{"compound": "Hf0.5Zr0.5O2(001) thin-film capacitor (polar Pca21 phase, SrO-terminated SrVO3(001) electrodes, short-circuited)", "system": "8 cation planes thick, ordered alloy, cubic perovskite SrVO3 strained to fit the film, abrupt single-domain model, polarization counted from cubic fluorite, at the interface that the polarization points toward", "method": "r2SCAN+rVV10", "remark": "not checked against measurements; the electrode is strained by up to 6.8%", "areal density of Hf(film)–O(electrode) contacts [per nm²]": 3.8, "minimum distance between Hf in the film and O in the electrode [Å]": 2.04, "interatomic distance averaged over Hf(film)···O(electrode) contacts [Å]": 2.04, "areal density of Zr(film)–O(electrode) contacts [per nm²]": 3.8, "minimum distance between Zr in the film and O in the electrode [Å]": 2.06, "interatomic distance averaged over Zr(film)···O(electrode) contacts [Å]": 2.06}
{"compound": "freestanding (001)-oriented Hf0.5Zr0.5O2 thin film 6 cation layers thick, cut from the ferroelectric orthorhombic Pca2_1 phase", "system": "[001] polar axis, alternating Hf/Zr cation planes, OH⁻ adsorption on the positive face and H⁺ adsorption on the negative face, 1 of each per 53 Å² (1×2) cell", "method": "r2SCAN+rVV10", "remark": "not checked against measurements", "mean length of the bonds from OH to its 2 coordinating metal ions at the negative polar termination [Å]": 2.19, "average Bader charge qB of OH bridging 2 cations on the negatively polarised face [e]": -0.70}
{"compound": "gas-phase abstraction Ru(acac)2(CO)2 + H → Ru(CH3C(O)CHC(CH2)O)(acac)(CO)2 + H2", "system": "acac: acetylacetonate", "method": "PBE0-D3(BJ)//ωB97X-D3(BJ)", "remark": "the same calculation in ωB97M-V missed its lab check on transition metals' reaction enthalpies", "H(products) − H(reactants) at 298 K [kJ/mol]": -34.8}
{"compound": "antipolar Pbca HfO2 (211) slab in vacuum (5 cation layers)", "system": "ε∥ = -3% (biaxial), both faces clean, (hkl) in the 10.0 × 5.2 × 5.0 Å setting", "method": "r2SCAN+rVV10", "remark": "not checked against measurements; the k-mesh can miss a band edge", "energy from the valence band maximum to the vacuum level (average of both surfaces) [eV]": 7.31, "depth of the conduction band minimum below the vacuum level, averaged over both faces [eV]": 2.97, "calculated bandgap energy (counting any surface states) [eV]": 4.33}
{"compound": "monoclinic ZrO2", "space_group": "P2_1/c", "system": "defect pair of a nitrogen atom occupying an oxygen lattice site and a chlorine atom occupying an oxygen lattice site, charge 0, on the O site with 3 Zr at 2.05 to 2.16 Å and the O site with 4 Zr at 2.15 to 2.27 Å, atom: Cl with 5 Zr at 2.44 to 3.29 Å and 9 O at 2.63 to 3.04 Å, part of the defect", "method": "PBEsol ΔSCF on r2SCAN geometries", "remark": "such values missed their lab check, which had only other elements", "Cl 2p binding energy minus that of chlorine substituting for oxygen in charge state +1 [eV]": -0.16}
{"compound": "isolated Sb atom on defective free-standing ML 1T-HfS2 (one V_S, upper S sublayer)", "method": "r2SCAN+rVV10", "remark": "this method missed its lab check; may not be converged", "adsorption energy at the most stable site, relative to the isolated atom (positive = bound) [eV]": 3.34, "ΔETS for atom permeation, referenced to the gas-phase atom [eV]": 1.40, "energy at the most stable site relative to bulk Sb [eV]": -0.55, "energy change on moving one Sb atom from the bulk to the transition state for crossing the sheet [eV]": 4.19, "most favourable site energy, adatom on the perfect sheet taken as zero [eV]": -2.87, "energy at the top of the pass-through path measured from the adatom state on the pristine monolayer [eV]": 1.87}
{"compound": "O_N substitution in the TiN(001)/amorphous Ta2O5/TiN(001) sandwich", "system": "topmost electrode plane facing the oxide at interface 1, 1 Ta + 5 Ti ligands, Ns = 8.6×10¹³ cm⁻²", "method": "DFT (PBEsol)", "remark": "one site in one model; the oxide holds a little charge at the Fermi level; only its sign was checked against measurements", "change in n-type Schottky barrier height, ΔSBH_n (positive with rising EWF) [eV]": -0.13}
{"compound": "gas-phase reaction CH3CH2SH + Si(CH3)(OSiH3)3 → CH4 + Si(OSiH3)3(SCH2CH3)", "system": "second reactant: a molecular model of a methyl; surface modeled: a low-k organosilicate", "method": "transition-state theory with Eckart tunneling on ωB97M-V//ωB97X-D3(BJ)", "remark": "not checked against measurements", "log₁₀ of the rate coefficient in cm³ molecule⁻¹ s⁻¹ at 100 °C in the high-pressure limit": -48.6, "log₁₀ of the rate coefficient in cm³ molecule⁻¹ s⁻¹ at 200 °C in the high-pressure limit": -41.9, "log₁₀ of the rate coefficient in cm³ molecule⁻¹ s⁻¹ at 300 °C in the high-pressure limit": -37.4, "log₁₀ of the rate coefficient in cm³ molecule⁻¹ s⁻¹ at 400 °C in the high-pressure limit": -34.2}
{"compound": "free-standing defect-free H-phase WSe2 monolayer with one Ni adatom, at 4% biaxial tensile strain", "method": "r2SCAN+rVV10", "remark": "not checked against measurements", "through-plane migration barrier across the sheet from the landing site [eV]": 0.95}
{"compound": "molecular O2 interstitial defect in a-InGaZnO4 cooled at a rate of 270 K ps⁻¹", "system": "void-adjacent site whose q = 0 configuration is triplet O2 bound end-on to In, O–In = 2.52 Å, distal O not metal-bound", "method": "DD-PBE0", "remark": "a learned potential made the glass; not checked against measurements, and a related check on crystals missed; one site in one model", "(2-/0) charge transition level below the CBM [eV]": 0.84, "(-/0) charge transition level below the CBM [eV]": 1.10, "(2-/-) charge transition level below the CBM [eV]": 0.57}
{"compound": "the aqueous cleavage of the Si-N bond of SiF3-NHSiH3 (a cluster model of silicon nitride) by water", "system": "3 further explicit waters, in pure water, associative path", "method": "LC-ωPBE-D3(BJ)/SMD//B3LYP-D4", "remark": "this method missed its lab check; no saddle was found, so a constrained structure stands in for it", "ΔG(isolated reactants → Si–N cleavage TS4) at 25 °C [kJ/mol]": -3.0}
{"compound": "the gas-phase dissociative electron attachment e⁻ + AlH2(OH2) → AlH(OH2)⁻ (as loosely held pieces) + H", "method": "r2SCAN-D4//ωB97X-D3(BJ)", "remark": "not checked against measurements", "thermochemical threshold Eth(0 K) [eV]": 2.12}
{"compound": "4H-SiC", "system": "defect pair of a phosphorus atom occupying a carbon lattice site and a fluorine atom occupying a carbon lattice site, 4H host, C1-symmetric defect of net charge +1", "method": "r2SCAN meta-GGA", "bond length r(F–Si) in the defect centre [Å]": 1.631, "total spin magnetic moment [μ_B]": 1}
{"compound": "a rearranged form of bare β-Ga2O3(010), after replacing 2.9 O per nm² by S", "system": "1.37 nm² cell", "method": "r2SCAN+rVV10", "surface-modification-induced change in vacuum level relative to the electrostatic potential at the slab center [eV]": 0.18}
{"compound": "S interstitial at the asymmetric 70° (10 -6 -4 1)/(8 -6 -2 -9) grain boundary in hcp Ru", "system": "site no. 25 of 76 in order of increasing energy from a machine-learning potential, 0.99 solutes per nm²", "method": "r2SCAN meta-GGA", "d_min(S-Ru) [Å]": 2.16, "net Bader charge of the S solute atom [e]": -0.54, "volume of the Voronoi polyhedron around the S solute [Å³]": 13.4}
{"compound": "gas-phase reaction TaF → Ta + F", "method": "a collision-limit estimate on ωB97M(2)//PBE0-D3(BJ)", "remark": "not checked against measurements; spin-orbit coupling is treated only roughly", "upper bound on log10(k∞/s⁻¹) at 200 °C": -46.5, "upper bound on log10(k∞/s⁻¹) at 300 °C": -35.7, "upper bound on log10(k∞/s⁻¹) at 400 °C": -28.1}
{"compound": "gaseous B(vinyl)3⁺", "system": "doublet, cation of: trivinylborane", "method": "ωB97X-D3(BJ)", "zero-point vibrational energy [eV]": 3.563}
{"compound": "amorphous In-Ga-Zn oxide (In:Ga:Zn = 10:1:1)", "system": "In atom (bonded to 6 O; 2.56 Å from the defect) at interstitial H (charge -1; as a hydroxyl; nearest metals In at 2.6 Å, Zn at 2.6 Å, In at 2.7 Å, In at 2.8 Å and Zn at 2.9 Å)", "method": "r2SCAN meta-GGA", "remark": "not checked against measurements; a learned potential made the glass; it may ionize in a larger cell; metals trap two of the electrons, and in HSE06 such forms are almost never as stable as charge +1; without the cell's charged background, about 0.2 eV higher per unit of positive charge; with the core hole its sign may differ", "initial-state In 1s core-level shift (CLS) from the mean In binding energy in the defect-free film [eV]": -0.11, "initial-state indium 1s core-electron binding energy minus that of the same atom without the defect [eV]": -0.08}
{"compound": "Co(CH3CH(CH2)NC(CH3)NCH(CH3)CH3)(iPr-amd) adsorbed on Co(0001)", "system": "iPr-amd: N,N'-diisopropylacetamidinate", "method": "rev-vdW-DF2", "Bader charge on the adsorbate (net) [e]": -1.04, "adsorbate-induced work function change, one adsorbate per 1.33 nm² [eV]": -2.06, "highest harmonic wavenumber of the adsorbate [cm⁻¹]": 3109}
{"compound": "2H-MoS2", "system": "interstitial carbon atom, Δμi = 0 for all elements, relative to the elemental phases", "method": "HSE06 hybrid DFT", "remark": "a lower state may be missing; not checked against measurements", "defect formation energy at mid-gap [eV]": 3.91, "favoured charge state with the Fermi energy at the middle of the band gap [e]": 0.00, "formation energy E_f of the defect with charge 0 for a Fermi level at the top of the valence band [eV]": 3.91, "formation energy E_f of the defect with charge -1 for a Fermi level at the top of the valence band [eV]": 4.66, "formation energy E_f of the defect with charge -2 for a Fermi level at the top of the valence band [eV]": 5.82}
{"compound": "surface reaction CH3N* → CH3* + N* on the Si-terminated IrSi(011) surface (axes b < a < c)", "method": "harmonic transition-state theory on r2SCAN+rVV10//rev-vdW-DF2", "remark": "the same calculation in rev-vdW-DF2 missed its lab check on barriers", "log10(k1/s⁻¹), forward step, T = 200 °C": -9.7, "log10(k1/s⁻¹), forward step, T = 300 °C": -5.7, "log10(k1/s⁻¹), forward step, T = 400 °C": -2.9, "log10 of the reverse rate constant in s⁻¹ at 300 °C, per site at unit coverages": -6.0}
{"compound": "otherwise clean Si(001)-2×1, with its top layer of Ge", "system": "reaction GeH3* → GeH2* + H* (decomposition of an adsorbed fragment; the group's H moves to a surface Ge atom that is three or more bonds from its site, and its Ge atom bonds to a surface Ge atom that is two bonds from its site) at the two atoms of one dimer (Ge-GeH3 and Ge-H), 2.36 nm² cell", "method": "transition-state theory on rev-vdW-DF2//r2SCAN+rVV10", "remark": "r2SCAN+rVV10 missed its lab check on barriers; a state with two lone dangling bonds may have a lower, spin-polarized form", "log10 k (k in s⁻¹) at 400 °C": 4.6, "log10 k (k in s⁻¹) at 600 °C": 6.3, "log10 k (k in s⁻¹) at 800 °C": 7.4, "log10 k (k in s⁻¹) at 1000 °C": 8.2}
{"compound": "gaseous YCl2(OEt)", "system": "name: dichloro(ethoxo)yttrium", "method": "ωB97X-D3(BJ)", "zero-point vibrational energy [eV]": 1.967}
{"compound": "a-GaZnO (Ga:Zn = 2:1)", "system": "Zn atom (bonded to 3 O; 2.58 Å from the defect) at interstitial H (charge -1; as a hydroxyl; nearest metals Zn at 2.6 Å, Zn at 2.6 Å, Zn at 2.6 Å, Zn at 2.7 Å and Zn at 2.7 Å)", "method": "r2SCAN meta-GGA", "remark": "not checked against measurements; a learned potential made the glass; metals trap two of the electrons, and in HSE06 such forms are almost never as stable as charge +1; includes a lasting rearrangement of the glass; without the cell's charged background, about 0.2 eV higher per unit of positive charge; with the core hole its sign may differ", "initial-state Zn 1s core-level shift (CLS) from the mean Zn binding energy in the defect-free film [eV]": 0.22, "initial-state zinc 1s core-electron binding energy minus that of the same atom without the defect [eV]": -0.35}